Simulation summary

isolated neutral Cs–La atom pair, lowest electronic state found, spin-unrestricted by scalar-relativistic LDA (remark: unlike r2SCAN's) => net number of unpaired spins (1.5 Å apart) 2, net number of unpaired spins (1.6 Å apart) 2, net number of unpaired spins (1.8 Å apart) 2, net number of unpaired spins (2.8 Å apart) 2, net number of unpaired spins (3 Å apart) 2
non-crystalline InGaZnO4, O atom (bonded to 2 Ga and 1 Zn; 3.85 Å from the defect) at an O vacancy holding one H (charge -1; as H on metal; the missing O was bonded to 1 In, 1 Ga and 1 Zn; nearest metals Zn at 2.0 Å, In at 2.1 Å, Ga at 2.2 Å, Ga at 2.6 Å and Ga at 2.9 Å) by HSE06 on r2SCAN geometries (remark: such values missed their lab check; a learned potential made the glass; it may ionize in a larger cell; metals trap two of the electrons, and in HSE06 such forms are almost never as stable as charge +1) => quadrupole coupling C_Q of ¹⁷O 5.43 MHz
polar-oriented Al0.25Ga0.75N with SiO2 overlayers, mean line of the regular Ga atoms inside the Al0.25Ga0.75N in a stack by r2SCAN ΔSCF on HSE06 geometries (remark: one small model of the interface) => difference of the Ga 2p binding energy from that of gaseous GaCl3 (the solid's counted from the valence band maximum of Al0.25Ga0.75N, and the gas's from the vacuum level) -10.67 eV
In-Zn-O in the amorphous phase (In:Zn at. ratio 1:5), O atom (bonded to 4 Zn at 1.93 to 2.04 Å), defect-free, quenched sample 1 by DFT-r2SCAN (remark: such values missed their lab check; a learned potential made the glass) => quadrupole coupling C_Q of ¹⁷O 3.01 MHz, field-gradient asymmetry η 0.46